Relaxed structures from a DFT study of F on O's site next to Ti on Hf's site in HfO2 (Pca21); on the O site with 3 Hf at a mean 2.10 Å

They can include metastable forms, forms that only their symmetry keeps from distorting, and reference structures, such as a clean host or a free molecule. Many lattices were held, and may come from another functional. Learned potentials proposed many of the starting structures, and made any amorphous part.

A supercell with the defect (1 F, 47 Hf, 95 O and 1 Ti atoms, charge +2, net moment 1 μB), relaxed in HSE06:
144
Lattice="-5.2461 -10.0602 5.0588 -5.2461 5.0301 -10.1176 5.2461 -5.0301 -10.1176" pbc="T T T"
Hf -0.173 -1.145 -17.761
O -1.458 0.178 -16.453
O -1.389 -4.82 -16.434
O -3.067 -2.632 -15.869
O -0.888 -2.165 -15.793
Ti -2.511 -0.93 -15.286
Hf -2.441 -6.202 -15.171
Hf 0.183 -3.926 -15.151
O -3.753 -0.22 -13.983
O -1.223 0.072 -13.961
O -3.864 -5.255 -13.903
O -1.254 -4.818 -13.883
O -4.545 -7.907 -13.36
O -1.928 -7.2 -13.361
O -4.494 -2.875 -13.363
O 0.665 -2.845 -13.378
F -1.946 -2.186 -13.237
Hf -2.805 -8.888 -12.633
Hf -5.437 -6.236 -12.637
Hf -0.181 -6.225 -12.625
Hf -2.853 -3.967 -12.587
Hf 2.446 -3.853 -12.641
Hf -0.097 -1.135 -12.609
Hf -2.784 1.167 -12.649
O -4.096 -10.265 -11.364
O -1.433 -9.881 -11.371
O -4.035 -5.235 -11.379
O 1.21 -5.213 -11.392
O -1.418 -4.867 -11.361
O 3.838 -4.831 -11.391
O -4.023 -0.194 -11.419
O -1.39 0.185 -11.41
O -0.708 -2.174 -10.858
O -3.333 -7.907 -10.819
O -5.961 -7.223 -10.848
O -0.704 -7.213 -10.825
O -3.336 -2.871 -10.838
O 1.911 -2.849 -10.849
O -5.957 -2.18 -10.843
O -3.326 2.165 -10.848
Hf -2.454 -11.24 -10.1
Hf -5.075 -8.879 -10.088
Hf 0.18 -8.893 -10.099
Hf -2.445 -6.226 -10.083
Hf 2.795 -6.199 -10.129
Hf -5.085 -3.858 -10.095
Hf 0.16 -3.857 -10.117
Hf -2.445 -1.178 -10.117
Hf -5.072 1.174 -10.134
O -3.84 -5.227 -8.851
O 1.406 -5.213 -8.861
O -6.468 -4.852 -8.85
O 4.03 -4.823 -8.864
O -3.845 -0.182 -8.871
O -6.464 0.198 -8.853
O -1.221 0.193 -8.868
O -3.822 -10.241 -8.834
O -1.2 -9.874 -8.84
O -1.214 -4.845 -8.849
O -1.917 -12.224 -8.296
O -4.54 -7.903 -8.293
O 0.744 -7.884 -8.283
O -7.141 -7.234 -8.332
O -1.894 -7.201 -8.29
O 3.355 -7.186 -8.332
O -4.539 -2.866 -8.303
O 0.699 -2.851 -8.32
O -7.155 -2.169 -8.308
O -1.918 -2.17 -8.318
O -4.559 2.177 -8.309
Hf -0.157 -11.219 -7.566
Hf -2.775 -8.878 -7.572
Hf 2.499 -8.879 -7.624
Hf -5.416 -6.197 -7.576
Hf -0.155 -6.201 -7.59
Hf -8.047 -3.856 -7.589
Hf -2.791 -3.86 -7.581
Hf 2.428 -3.828 -7.616
Hf -5.415 -1.182 -7.589
Hf -0.182 -1.16 -7.59
Hf -2.812 1.176 -7.593
O -4.02 -10.235 -6.314
O 1.236 -10.109 -6.303
O -1.407 -9.867 -6.31
O -9.275 -5.207 -6.322
O -4.021 -5.222 -6.322
O 1.25 -5.207 -6.327
O -6.653 -4.835 -6.324
O -1.385 -4.85 -6.322
O -4.022 -0.202 -6.33
O -1.424 0.195 -6.33
O -0.694 -12.204 -5.767
O -3.301 -7.886 -5.768
O -5.951 -7.193 -5.776
O -0.618 -7.203 -5.769
O -3.326 -2.868 -5.776
O 1.909 -2.854 -5.796
O -8.589 -2.822 -5.8
O -5.948 -2.156 -5.762
O -0.711 -2.168 -5.784
O -3.432 2.205 -5.787
Hf 0.175 -13.904 -5.068
Hf -2.455 -11.232 -5.056
Hf -7.694 -6.205 -5.056
Hf -5.067 -3.859 -5.051
Hf 0.169 -3.838 -5.057
Hf -2.446 -1.183 -5.06
Hf -5.069 -8.862 -5.039
Hf 0.129 -8.902 -4.993
Hf -2.433 -6.196 -5.045
O -3.838 -10.242 -3.793
O -1.216 -9.871 -3.791
O -9.097 -5.226 -3.791
O -3.819 -5.217 -3.794
O -1.176 -4.863 -3.79
O -6.464 -4.842 -3.789
O -3.863 -0.182 -3.806
O -1.227 0.184 -3.796
O -1.921 -12.219 -3.261
O -7.173 -7.202 -3.251
O -1.892 -7.224 -3.261
O -1.912 -2.177 -3.254
O -4.541 -7.88 -3.243
O -4.54 -2.862 -3.24
O 0.712 -2.885 -3.25
Hf -2.81 -8.886 -2.51
Hf -5.433 -6.201 -2.517
Hf -0.171 -6.23 -2.518
Hf -2.792 -3.857 -2.518
Hf -0.17 -1.178 -2.528
O -4.044 -10.244 -1.263
O -1.412 -9.884 -1.264
O -4.044 -5.218 -1.256
O -1.405 -4.853 -1.266
O -3.342 -7.886 -0.717
O -5.99 -7.217 -0.723
O -3.325 -2.863 -0.714
O -0.703 -2.164 -0.728
Hf -2.458 -11.234 0.004
Hf -5.085 -8.886 0.011
Hf -2.455 -6.209 0.005
O -3.844 -10.257 1.268
O -3.824 -5.219 1.278
O -4.544 -7.881 1.81
